Calculated properties

r2SCAN+rVV10 gives Sb3B5N8 (Pmm2, no. 25) (remark: doubtful: it includes the strain energy of another functional's geometry) a formation energy per atom of 0.01 eV/atom.

r2SCAN+D4 gives CsInO2 (P63/mmc, no. 194) (remark: doubtful: it includes the strain energy of another functional's geometry) a formation energy per atom of -1.70 eV/atom.